Fe3Ir13 in Amm2, No. 38; DFT (LDA); DOS within ~0.4 eV of EF: 1.090 states/eV per atom; spin polarization near the Fermi level: 1.35 %; maximum atom-resolved spin moment: 2.306 μ_B
Mg5BeS3Te3 in Cm, No. 8; WC; formation enthalpy: -1.03 eV/atom